Calculated properties

With DFT (r2SCAN), we obtain for AlN (P63mc) (wurtzite structure, under a constant hydrostatic pressure of 4 GPa, in tension along [2-1-10], other stresses relaxed, stress and strain counted from the hydrostatic state) a length of the most stretched Al–N bond at 12.5% tensile strain of 1.947 Å, a length of the most stretched Al–N bond at 15% tensile strain of 1.956 Å and a length of the most stretched Al–N bond at 16.2% tensile strain of 1.957 Å.